Calculated properties

r2SCAN meta-GGA gives the Σ25(710) symmetric tilt grain boundary about the [001] axis in body-centered cubic tantalum a largest interstitial void radius, measured to the nearest nucleus of 2.44 Å. r2SCAN meta-GGA predicts that the Σ77 (645)[11-2] symmetric tilt grain boundary in fcc Ir has a largest interstitial void radius, measured to the nearest nucleus of 2.24 Å. r2SCAN meta-GGA gives the Σ61 (650)[001] symmetric tilt grain boundary in fcc Cu (remark: a lower structure may exist; may depend on the cell's size) a largest interstitial void radius, measured to the nearest nucleus of 2.02 Å. r2SCAN meta-GGA predicts that the Σ3 (111)[1-10] symmetric tilt grain boundary in bcc W has a largest interstitial void radius, measured to the nearest nucleus of 2.16 Å.